r²SCAN predicts that BaSrPdAl (R3m) has an electronic DOS in a window of about ±0.2 eV centered on the Fermi energy of 0.952 states/eV per atom and an average Fermi velocity of 3.185 10⁵ m/s.